Computed values

compound & case & functional & remark & apparent reaction barrier measured from the isolated neutral site and gaseous H$_{2}$O [eV] \\
\hline
intact Ge-O bond near the GeO$_{2}$/Ge interface on the (001) face & 1.4 Å into the amorphous GeO2 from interface 1, total charge 0, reaction: among the atoms of Ge-O + H2O, a step that breaks Ge-O and O-H and forms Ge-O and O-H & DFT-r2SCAN & one path at one site in one model; a more direct path may be much lower; more than one step, with one saddle converged; not checked against measurements & 0.40 \\